Calculated properties

We ran DFT (r2SCAN) on an O atom (bonded to 3 Ga; 3.81 Å from the defect) at interstitial H (charge -1; as a hydroxyl; nearest metals Ga at 2.4 Å, Ga at 2.5 Å, Ga at 2.5 Å, Ga at 2.7 Å and Ga at 2.8 Å) in amorphous In-Ga oxide (In:Ga = 1:5) (remark: such values missed their lab check; a learned potential made the glass; metals trap two of the electrons, and in HSE06 such forms are almost never as stable as charge +1) and found that its ¹⁷O quadrupolar coupling constant C_Q is 4.67 MHz and its quadrupolar asymmetry parameter η_Q is 0.59.